{"compound": "Ba2Pt3PdGa4", "space_group": "C222, no. 21", "system": "neutral missing Ga atom (site 2 of 3), 30-atom cell", "method": "HSE12", "average DOS within approximately ±0.4 eV of the Fermi level [states/eV per atom]": 0.381}
{"compound": "TiTaNi2Si2", "space_group": "Amm2", "method": "rev-vdW-DF2", "average DOS within approximately ±0.4 eV of the Fermi level [states/eV per atom]": 0.642}
{"compound": "YIn7", "space_group": "Fm-3m, no. 225", "method": "r²SCAN", "average DOS within approximately ±0.4 eV of the Fermi level [states/eV per atom]": 0.460}
{"compound": "Zr3SeTe5", "space_group": "P3m1", "system": "neutral Zr vacancy (site 3 of 3), 36-atom cell", "method": "LDA", "average DOS within approximately ±0.4 eV of the Fermi level [states/eV per atom]": 0.439}
{"compound": "SrIr6SiAs3", "space_group": "P-6m2, no. 187", "system": "neutral Ir antisite on the As site, 33-atom cell", "method": "PBEsol", "average DOS within approximately ±0.4 eV of the Fermi level [states/eV per atom]": 0.516}
{"compound": "InGa5N5Sb", "space_group": "P3m1, no. 156", "method": "PBEsol", "average DOS within approximately ±0.4 eV of the Fermi level [states/eV per atom]": 0.105}
{"compound": "Hf3ZrRh2", "space_group": "P4/mmm", "system": "neutral Hf vacancy (13-fold site), 24-atom cell", "method": "HSE06", "average DOS within approximately ±0.4 eV of the Fermi level [states/eV per atom]": 0.636}
{"compound": "Pt6CuIn", "space_group": "P4/mmm, no. 123", "system": "neutral missing Pt atom (next to 4 Cu and 8 Pt), 32-atom cell", "method": "PBEsol", "remark": "doubtful: the average over energy may be far from the value at the Fermi level itself, and can even change the other way", "average DOS within approximately ±0.4 eV of the Fermi level [states/eV per atom]": 0.834}
{"compound": "Cu4SnPb7", "space_group": "P-43m", "method": "r²SCAN+SOC", "remark": "doubtful", "average DOS within approximately ±0.4 eV of the Fermi level [states/eV per atom]": 0.525}
{"compound": "moly disilicide", "space_group": "Pnma, no. 62", "system": "As replacing Si (10-fold site), 1 in 16", "method": "r²SCAN", "average DOS within approximately ±0.4 eV of the Fermi level [states/eV per atom]": 0.119}
{"compound": "WV3SeTe7", "space_group": "R3m, no. 160", "system": "neutral Se antisite on the Te site (site 7 of 7), 36-atom cell", "method": "HSE06", "remark": "doubtful: the cells may be in different spin or electronic states, so their differences needn't come from the stated change", "average DOS within approximately ±0.4 eV of the Fermi level [states/eV per atom]": 0.151, "degree of spin polarisation around E_F [%]": 5.77, "total spin moment m_s of the cell [μ_B]": 9.334, "maximum atom-resolved spin moment [μ_B]": 1.563}
{"compound": "Y2IrPd3Ga4", "space_group": "P-4m2, no. 115", "method": "PBEsol", "average DOS within approximately ±0.4 eV of the Fermi level [states/eV per atom]": 0.534}
{"compound": "RuNi6Zn", "space_group": "P4/mmm, no. 123", "method": "optB86b-vdW", "average DOS within approximately ±0.4 eV of the Fermi level [states/eV per atom]": 1.407}
{"compound": "Ti4O7", "space_group": "P-1", "system": "V substituting for Ti (site 4 of 4), 1 in 16", "method": "PBEsol", "average DOS within approximately ±0.4 eV of the Fermi level [states/eV per atom]": 0.562, "degree of spin polarisation around E_F [%]": 13.66, "total spin moment m_s of the cell [μ_B]": 3.873, "maximum atom-resolved spin moment [μ_B]": 1.546}
{"compound": "K2TiRuO6", "space_group": "Fm-3m", "method": "HSE06", "average DOS within approximately ±0.4 eV of the Fermi level [states/eV per atom]": 0.358}
{"compound": "UNi4Zn", "space_group": "F-43m, no. 216", "system": "neutral missing Ni atom, 24-atom cell", "method": "PBEsol", "average DOS within approximately ±0.4 eV of the Fermi level [states/eV per atom]": 1.276}
{"compound": "Ca2MgNi2", "space_group": "P4/mbm, no. 127", "system": "neutral missing Mg atom, 30-atom cell", "method": "SCAN+rVV10", "average DOS within approximately ±0.4 eV of the Fermi level [states/eV per atom]": 0.625}
{"compound": "Ta3W3Mo", "space_group": "Cm", "system": "neutral Mo vacancy, 28-atom cell", "method": "HSE12s", "average DOS within approximately ±0.4 eV of the Fermi level [states/eV per atom]": 0.631}
{"compound": "Rh5Sn", "space_group": "Cmmm", "system": "neutral Sn vacancy, 36-atom cell", "method": "HSEsol", "average DOS within approximately ±0.4 eV of the Fermi level [states/eV per atom]": 0.819}
{"compound": "TiTaRuCo", "space_group": "Pmmm, no. 47", "system": "Mn replacing Ta, 1 in 8", "method": "PBEsol", "average DOS within approximately ±0.4 eV of the Fermi level [states/eV per atom]": 0.806, "degree of spin polarisation around E_F [%]": 11.58, "total spin moment m_s of the cell [μ_B]": 14.47, "maximum atom-resolved spin moment [μ_B]": 3.455}
{"compound": "B2 cobalt monoaluminide", "space_group": "Pm-3m, no. 221", "method": "mBEEF", "average DOS within approximately ±0.4 eV of the Fermi level [states/eV per atom]": 0.449}
{"compound": "ordered Mg0.25Cd0.75B2", "space_group": "P6/mmm, no. 191", "method": "WC", "average DOS within approximately ±0.4 eV of the Fermi level [states/eV per atom]": 0.224}
{"compound": "YMn6Ga2Sn4", "space_group": "P6/mmm, no. 191", "system": "Pb replacing Sn (8-fold site), 1 in 12", "method": "SCAN+rVV10", "average DOS within approximately ±0.4 eV of the Fermi level [states/eV per atom]": 0.589, "degree of spin polarisation around E_F [%]": -43.40, "total spin moment m_s of the cell [μ_B]": 44.02, "maximum atom-resolved spin moment [μ_B]": 2.762}
{"compound": "PdSn5", "space_group": "Fmmm, no. 69", "system": "Au replacing Pd, 1 in 4", "method": "LDA", "average DOS within approximately ±0.4 eV of the Fermi level [states/eV per atom]": 0.461}
{"compound": "Ta5V5Si6", "space_group": "Amm2, no. 38", "system": "neutral N interstitial, 32-atom cell", "method": "PBEsol", "average DOS within approximately ±0.4 eV of the Fermi level [states/eV per atom]": 0.625}
{"compound": "Sr2MgCu3As4", "space_group": "P-4m2", "system": "Al substituting for As (site 2 of 3), 1 in 16", "method": "HSE12", "average DOS within approximately ±0.4 eV of the Fermi level [states/eV per atom]": 0.127}
{"compound": "RbCuTe3", "space_group": "C2/c, no. 15", "method": "rev-vdW-DF2", "average DOS within approximately ±0.4 eV of the Fermi level [states/eV per atom]": 0.390}
{"compound": "Mo3Al8", "space_group": "C2/m, no. 12", "system": "Sb replacing Mo (11-fold site), 1 in 9", "method": "PBEsol", "average DOS within approximately ±0.4 eV of the Fermi level [states/eV per atom]": 0.344}
{"compound": "Nb2Cr", "space_group": "I4/mmm, no. 139", "system": "neutral H interstitial, 27-atom cell", "method": "HSE06", "average DOS within approximately ±0.4 eV of the Fermi level [states/eV per atom]": 0.721}
{"compound": "ScCoPdZn", "space_group": "F-43m, no. 216", "system": "neutral missing Sc atom, 32-atom cell", "method": "PBEsol", "average DOS within approximately ±0.4 eV of the Fermi level [states/eV per atom]": 0.589}
{"compound": "ordered SrPd2P1.5Sb0.5", "space_group": "P-4m2, no. 115", "system": "Sn replacing Sb, 1 in 4", "method": "HISS", "average DOS within approximately ±0.4 eV of the Fermi level [states/eV per atom]": 0.381}
{"compound": "CoCu6Al", "space_group": "Pmmm, no. 47", "system": "Ga replacing Co, 1 in 4", "method": "BEEF-vdW", "average DOS within approximately ±0.4 eV of the Fermi level [states/eV per atom]": 0.465, "degree of spin polarisation around E_F [%]": -12.05, "total spin moment m_s of the cell [μ_B]": 1.752, "maximum atom-resolved spin moment [μ_B]": 1.491}